DFT-LDA predicts that ZrO2:Ca (Pca2₁, 3.12% cation-site substitution, 1.56% of O sites vacant for charge balance) ((111) film, 0% biaxial strain, Zr31CaO63 SQS cell, single domain, axis 1 = long axis, axis 3 ∥ P (fluorite reference)) (remark: not checked against measurements) has an elastic stiffness C11 of 384 GPa, an elastic stiffness C22 of 381 GPa, an elastic stiffness C33 of 371 GPa, an elastic stiffness C23 of 132 GPa, an elastic stiffness C13 of 131 GPa and an elastic stiffness C12 of 162 GPa.
r2SCAN meta-GGA predicts that an In atom (bonded to 6 O at 2.11 to 2.29 Å) in glassy In2O3 (defect-free, melt-quenched sample 1) (remark: such values missed their lab check, which had only other elements; a learned potential made the glass; the sign means little, as η is near 1) has a quadrupole coupling constant C_Q of ¹¹⁵In of -134 MHz and a ηQ of 1.
HISS + transition-state theory with r²SCAN prefactors predicts that oxygen vacancy (V_O) in a-InGaZnO4 (168-atom model no. 4) (remark: a learned potential made the glass; not checked against measurements; the highest saddle's energy is only estimated) has an activation energy for defect diffusion (charge +2, 100–400 °C) of 1.61 eV and a log10 of the pre-exponential factor of the diffusion coefficient in cm²/s, q = +2, from 100 to 400 °C of -1.3.
rev-vdW-DF2 predicts that SiH4 on the clean TiN(111) surface, Ti-terminated (coverage 1.08 per nm², reacted: split into SiH2 (on Ti) and 2 × H (on Ti), 2 Si-H bonds opened) (remark: the same calculation in r2SCAN+rVV10 missed its lab check; may include a change of the slab's magnetic state) has a reactive chemisorption energy, gas-phase reference (negative = exothermic) of -4.59 eV.
HSE06 on r²SCAN+rVV10 geometries gives wurtzite-type AlN with scandium substituted on 8.33% of the cation sites (cell relaxed to zero stress, single Al44Sc4N48 SQS, all units switched together via the layered hexagonal phase) a theoretical bandgap (at the transition state) of 4.17 eV.
HSE06 on r²SCAN geometries predicts that an O atom (bonded to 1 In and 2 Ga at 1.81 to 2.15 Å) in amorphous In-Ga-Zn-O (In:Ga:Zn = 1:4:1) (defect-free, melt-quenched sample 1) (remark: such values missed their lab check; a learned potential made the glass) has a ¹⁷O QCC (C_Q) of 5.35 MHz.
rev-vdW-DF2 gives CN on the Hf/N-terminated (100) surface of HfN (remark: the program warned about an electronic state) a minimum adsorbate–surface C–Hf distance of 2.39 Å, a minimum adsorbate–surface N–Hf distance of 2.37 Å and a d(C–N) in the adsorbate of 1.19 Å.
scalar-relativistic PBE0 gives the isolated neutral C–W diatomic system (collision treated classically, repulsive wall only, lowest state found, as a function of relative translational energy) (remark: not checked against measurements) a transport cross-section σtr at E = 100 eV of 2.57 Å², a transport cross-section σtr at E = 300 eV of 1.57 Å², a transport cross-section σtr at E = 1000 eV of 0.787 Å² and a transport cross-section σtr at E = 3000 eV of 0.369 Å².
PBEsol on rescaled r²SCAN geometries gives a suspended (0001)-oriented film, 0.86 nm in thickness, of Os (P63/mmc, #194) (4 ML, T = 300 K, I ∥ [1-100]) (remark: not checked against measurements) a ballistic conductance per unit width of 16.3 G₀/nm, a Sharvin conductance per unit area of 1.46 ×10¹⁵ S/m², a conductance per unit cross section relative to bulk in the ballistic limit of 1.29 and a bulk-normalized conductivity (CRTA, same τ as bulk) of 1.11.
DFT (PBEsol) predicts that interstitial H in a stack of amorphous SiO2 between TiN(001) electrodes with 1.7 extra O per nm² (3.2 angstrom beneath interface no. 1 within the electrode, 8.6×10¹³ per square centimetre) (remark: one site in one model; not checked against measurements) has a defect formation energy at the electrode Fermi level, referenced to H2 molecules of 2.05 eV.
r2SCAN meta-GGA gives an In atom (bonded to 6 O; 3.49 Å from the defect) at interstitial H (charge +1; as a hydroxyl; nearest metals Ga at 2.4 Å, Zn at 2.4 Å, Ga at 2.6 Å, In at 2.9 Å and Ga at 3.1 Å) in amorphous In-Ga-Zn oxide (In:Ga:Zn = 1:3:6) (remark: not checked against measurements; a learned potential made the glass; without the cell's charged background, about 0.2 eV higher per unit of positive charge; with the core hole its sign may differ) an initial-state indium 1s core-electron binding energy minus its mean value in the film without defects of 0.06 eV and an In 1s binding energy shift without final-state effects, relative to the same atom in the absence of the defect of 0.08 eV.
ωB97X-D3(BJ) predicts that the vapor-phase conversion of WOF4 and SiH2Cl2 into WOClF3 and SiH2ClF by exchange of ligands has a reaction entropy ΔSr (298 K, 1 bar) of 16.2 J/(mol K) and a zero-point energy correction to the reaction enthalpy of 0.5 kJ/mol.
LAK on r²SCAN geometries gives a Zn atom (bonded to 4 O; 3.44 Å from the defect) at interstitial H (charge -1; as H on metal; nearest metals Zn at 1.7 Å, In at 1.9 Å, Zn at 3.2 Å, Ga at 3.3 Å and Ga at 3.3 Å) in amorphous In-Ga-Zn oxide (In:Ga:Zn = 1:1:2) (remark: such values missed their lab check; a learned potential made the glass; usually not the lowest form at this charge) a QCC C_Q for Zn-67 of 44.6 MHz.
LAK + Boltzmann transport with a constant mean free path gives La3Pd5Si (Imma) (r2SCAN structure, axes a < c < b) (remark: the same calculation in r2SCAN missed its lab check) an apparent carrier concentration from the magnitude of the mean Hall coefficient at 295 K of 1.15 ×10²² cm⁻³ and a Hall mobility per nm of mean free path at 295 K of 1.70 cm²/(V s).
HSE06 on r²SCAN geometries (VASP) gives Te on Si's site at the stacking fault (4,1) on (0001) in SiC (P63mc) (4H polytype, Zhdanov numbers counted towards the Si face, charge 0) (remark: not checked against measurements) a stacking-fault segregation energy (site closest to the fault plane, bulk h-site reference, negative if favorable) of -0.256 eV and a segregation energy E_seg for the most favorable site near the fault (referenced to the hexagonal site in the bulk, negative values indicate attraction) of -0.293 eV.
HSE06 on r²SCAN geometries predicts that an O atom (bonded to 3 Ga; 2.32 Å from the defect) at interstitial H (charge -1; as a hydroxyl; nearest metals In at 2.6 Å, Ga at 2.6 Å, In at 2.6 Å, Ga at 2.9 Å and Ga at 3.3 Å) in amorphous In-Ga-Zn-O (In:Ga:Zn = 1:2:1) (remark: such values missed their lab check; a learned potential made the glass; metals trap two of the electrons, and in HSE06 such forms are almost never as stable as charge +1; includes a lasting rearrangement of the glass) has a ¹⁷O QCC (C_Q) of 6.15 MHz.
r²SCAN + spin-orbit coupling gives hcp Ru (P63/mmc) (remark: not checked against measurements) a spin-summed Fermi surface area of 65.8 Å⁻², an average Fermi velocity of 7.50 ×10⁵ m/s and an electronic density of states at the Fermi energy, N(EF) of 0.772 states/(eV atom).
rev-vdW-DF2 on r²SCAN+rVV10 geometries predicts that one Ti atom on free-standing monolayer 1H-WSe2 with two neighbouring Se vacancies in the upper face (remark: not checked against measurements; the top is a crossing of two electronic states) has a penetration barrier from above, relative to the landing site of 3.45 eV and an activation energy for passing through the sheet from below, starting from the landing site of 0.60 eV.
HSE06-D3(BJ)//r²SCAN+rVV10 with a ωB97M-V cluster correction predicts that the reaction Ge-H* + WF6 → Ge-WF5* + HF (ligand exchange on a hydrogen-ended surface) on H-saturated Ge(100)-(2×1) dimer surface, one H per dimer atom (lateral cell area of 1.28 nm²) (remark: not checked against measurements) has a forward reaction barrier from the adsorbed state of 1.84 eV, a relative energy of the transition state (zero = separated reactants) of 1.45 eV, an energy barrier of the reverse surface reaction, from adsorbed products of 1.00 eV and an energetic span δE, max(Ej − Ei) with state j after state i, desorption included of 1.84 eV.
RPBE//rev-vdW-DF2 gives the step in which adsorbed CH3CHC(O)CCHCHC and adsorbed O react to give adsorbed CH3CC(O)CCHCHC and adsorbed OH on Ir(111) an activation energy relative to the separately adsorbed reactants of 1.17 eV.
PBEsol on r²SCAN+rVV10 geometries gives a Pca2_1 ZrO2 (101) slab in vacuum (16 cation layers) (polar axis: c, adsorbates: none, face labels: as-cut polarization) (remark: not checked against measurements) a bulk energy of the parent phase with respect to monoclinic P21/c bulk of 52.3 meV per cation.
r2SCAN meta-GGA predicts that an In atom (with a share of the trapped electrons; neighbours O at 2.12, 2.14, 2.17 and 2.22 Å; nearest metal Ga at 2.75 Å; 3.86 Å from the defect) at interstitial H (charge -1; as a hydroxyl; nearest metals Ga at 2.5 Å, Ga at 2.7 Å, In at 2.8 Å, In at 3.0 Å and Ga at 3.2 Å) in amorphous In-Ga-Zn-O (In:Ga:Zn = 2:3:1) (remark: such values missed their lab check, which had only other elements; a learned potential made the glass; it may ionize in a larger cell; metals trap two of the electrons, and in HSE06 such forms are almost never as stable as charge +1; the sign means little, as η is near 1) has a quadrupole coupling constant C_Q of ¹¹⁵In of 213 MHz and a ηQ of 0.89.
HSE06 hybrid DFT gives P on Mo's site in 2H-MoTe2 (P63/mmc) a nearest-neighbour P–Te distance, charge state +1 of 2.60 Å, a displacement of P from the lattice site in charge state +1 of 1.10 Å, a nearest-neighbour P–Te distance, charge state 0 of 2.60 Å, a displacement of P from the lattice site in charge state 0 of 1.06 Å, a nearest-neighbour P–Te distance, charge state -1 of 2.60 Å and a displacement of P from the lattice site in charge state -1 of 1.04 Å.
r2SCAN meta-GGA gives Zn-substituted GaN (P63mc, Ga-site dopant fraction 2.78%, dopant concentration 1.2×10²¹ cm⁻³) (neutral dopants arranged periodically, fixed undoped r2SCAN cell, without spin-orbit interaction) (remark: not checked against measurements) a hole–dopant scattering potential (rms matrix element × cell volume) for states 0.61 Å⁻¹ apart and 0.17 eV from the band edge of 54 eV Å³.
r²SCAN+rVV10//rev-vdW-DF2 gives Al(CH3CH(CH2)CH3)3F(ads) on RuAl(100) (Al termination) (remark: the same calculation in rev-vdW-DF2 missed its lab check) a reaction energy to form it from solid aluminum and gaseous CH4, HF and H2 of 4.46 eV.
HSE06 on r²SCAN geometries predicts that an O atom (bonded to 1 In, 1 Ga and 1 Zn at 1.89 to 2.08 Å) in amorphous In-Ga-Zn-O (In:Ga:Zn = 4:2:3) (defect-free, melt-quenched sample 1) (remark: such values missed their lab check; a learned potential made the glass) has a ¹⁷O QCC (C_Q) of -2.30 MHz.
r²SCAN+rVV10 gives Hf0.5Zr0.5O2 in the orthorhombic Pbcn structure with 12.5% Si substitution on the cation sublattice (σ = 0, single SQS configuration, Hf14Zr14Si4O64) (remark: not checked against measurements) an energy relative to the antipolar Pbca phase of -68.2 meV per formula unit.
r2SCAN meta-GGA gives GaN (space group P63mc) with 1.39% Se occupancy of the N sites (6.1×10²⁰ Se atoms per cm³) (neutral dopants arranged periodically, fixed undoped r2SCAN cell, without spin-orbit interaction) (remark: the same calculation in HSE06 missed its lab check) an optical effective mass along the c axis (undoped host, rigid bands, same electron concentration) of 0.343 m0 and an optical effective mass for E ⊥ c (pure host, rigid bands, equal electron count) of 0.386 m0.
r2SCAN meta-GGA predicts that H at the Σ3 (112)[1-10] symmetric tilt grain boundary in fcc Rh (one solute atom per 0.71 nm²) (remark: not checked against measurements) has a free-surface segregation energy, ΔE_seg^FS, relative to interstitial solute in bulk Rh, for the lowest-energy site on either fracture surface (negative = segregation favored) of -0.91 eV.
ωB97M-V//r²SCAN+rVV10 with a CCSD(T) cluster correction predicts that the etch step (*O)3Si(OH) + HF(g) + HF(g) → (*O)2SiF(OH) + *OH + HF(g) (HF breaking the Si-O back bond, with a second HF as the proton's relay) on α-cristobalite SiO2(101) with 4.9 single silanols per nm² (1.63 nm² cell) (remark: r2SCAN+rVV10 missed its lab check on barriers) has an intrinsic barrier from the adsorbed state of 1.61 eV, an apparent activation barrier relative to the separated reactants of 0.44 eV and a transition-state energy relative to the adsorbed products of 0.91 eV.
r2SCAN meta-GGA gives an O atom (bonded to 2 In and 1 Ga; 3.49 Å from the defect) at interstitial H (charge -1; as H on metal; nearest metals In at 1.7 Å, Zn at 2.3 Å, Ga at 3.0 Å, In at 3.4 Å and In at 3.4 Å) in amorphous In-Ga-Zn-O (In:Ga:Zn = 2:1:1) (remark: such values missed their lab check; a learned potential made the glass; usually not the lowest form at this charge) a ¹⁷O QCC (C_Q) of 4.86 MHz and a ηQ of 0.77.
RPBE//rev-vdW-DF2 predicts that CHCHCHCHCC adsorbed on Cu(111) (remark: the same calculation in rev-vdW-DF2 missed its lab check) has a formation energy referenced to gas-phase CH4 and H2 of 10.84 eV.